Simulation summary

## SnIn4Te5 in #139, (001) face, t_film = 15.5 Å
GGA-PBEsol results
work function: 4.4 eV

## Ag2HPS4 in #1
PET-OMat-S (machine-learned potential) results
bulk modulus: 20 GPa

## KO in #64, (110) face, t_film = 4.8 Å
r²SCAN results
surface energy: 0.4 J/m2

## TaGa8Te7 in #12, dopants close together
DFT-LDA results
remark: doubtful: it includes the strain energy of another functional's geometry
interaction energy of the pair (negative for attraction): -3.076 eV

## Al3Rh2Fe in #123, (110) face, t_film = 4.1 Å
GGA-PBEsol results
mean distance to the nearest neighbour: 2.471 Å
distance between the film's outermost nuclei: 2.391 Å
shortest distance between two atoms: 2.446 Å

## rhombohedral Bi2Te3 in #166
HSE results
calculated widest gap near the Fermi level: 0.967 eV
calculated gap between filled and empty levels: 0.967 eV
observed: band gap = 0.13 eV (trigonal)

## infinite-layer CuSrO2 in #123, antimony atom occupying a copper lattice site, 12.5% Sb-doped
GGA-PBEsol results
density of states within about 0.4 eV of the Fermi level: 0.173 states/eV per atom

## K2RbCl3 in #71, (010) face, t_film = 12.7 Å
GGA-PBEsol results
calculated band gap: 4.9 eV

## WSTe in #160, two-dimensional (2D) nanosheet, 1 monolayer
r²SCAN+D3(BJ) results
cleavage energy: 0.5 J/m2

## Si3C in #63, (001) face, t_film = 5.0 Å
MS-PBEl results
remark: doubtful: it includes the strain energy of another functional's geometry
surface energy: 1.6 J/m2

## TaHf2Ge2 in #127, (100) face, t_film = 10.3 Å
r²SCAN results
surface energy: 2.5 J/m2

## ordered Y2Si1.5Ge1.5 in #8
r²SCAN results
calculated band gap: 0.0 eV

## BiCdCsBr6 in #149, (11-20) face, t_film = 10.9 Å
HSE results
surface energy: 0.1 J/m2

## ZrMnCu2S4 in #42
MS0 results
calculated widest gap near the Fermi level: 1.362 eV
calculated gap between filled and empty levels: 1.362 eV

## NbBi2NaO6 in #14, (010) face, t_film = 6.0 Å
GGA-PBEsol results
calculated smallest direct gap: 3.051 eV

## Ti3Fe2Ga in P4/mmm, (110) surface, 6.2 Å film
optB88-vdW results
work function: 4.1 eV